Compound & Symmetry & Case & Functional & Remark & Result \\
\hline
rock-salt TiN & - & dilute Ta impurity & r2SCAN meta-GGA & - & solution energy of Ta on the Ti site -1.21 eV; ΔH$_{sol}$(Ta on Ti site) at saturation 0.48 eV; relaxation volume of Ta on the Ti site 2.7 Å³; binding energy E$_{bind}$ of the Ta–vacancy pair (Ta on the Ti sublattice) 0.22 eV \\
HgZn$_{3}$Se$_{4}$(310) surface & P-43m, cubic & - & r2SCAN+rVV10 & perhaps lowered by a distortion & surface energy σ 0.56 J/m2 \\